First-principles data

Q: What does rSCAN give for the (0001) hcp metallic rhodium surface (19.5-Å-thick slab)?
A: The E_vac − EF is 5.31 eV.
As measured, Rh (fcc, Fm-3m) has a work function of 4.9 eV.